At the EAM (force field) level, ZrFeNi₆ [P4/mmm, #123] shows a single-crystal elastic constant C44 of 104.6 GPa, a Hill-averaged Poisson ratio of 0.329, a longitudinal wave speed cL in a polycrystal of 5.274 km/s, a polycrystalline transverse sound velocity of 2.661 km/s and a θD^el of 390.8 K.
According to HSE, Ag2AuIn4 [C2/m] (on the lattice of Pd2AuIn4) has a near-Fermi-level density of states (DOS, window half-width ≈ 0.2 eV) of 0.294 states/eV per atom.